[r2SCAN+rVV10] Mo (110), bare, full inhibitor layer of diethyl sulfide (bound by Et2S → C2H5S* + C2H5*), inhibitor coverage 2.6 nm⁻² (molecules), 1.54 nm² cell: mean S–Mo bond distance between adsorbate and surface = 2.44 angstrom, average Bader partial charge of the largest surface-bound fragment of a molecule = -0.67 e, change in cell dipole moment relative to the uninhibited surface, positive with the positive end outward = 1.77 e Å